First-principles data

According to hybrid DFT (HSE06), a Ca substitutional on Hf next to a W substitutional on Hf in baddeleyite-type HfO2 (charge +1, spin 1/2, about C1 symmetry, nucleus: Hf with 7 O at 2.04 to 2.23 Å, 2.22 Å from the atom with the most spin) (remark: this charge is never the stable one; the isotropic part lacks core polarization) has a principal component of A(¹⁷⁷Hf) with the smallest absolute value of -13.9 MHz, a ¹⁷⁷Hf HFC principal value A_ii (second largest in magnitude) of -14.7 MHz and a largest-magnitude principal value of the ¹⁷⁷Hf hyperfine tensor of -16.3 MHz.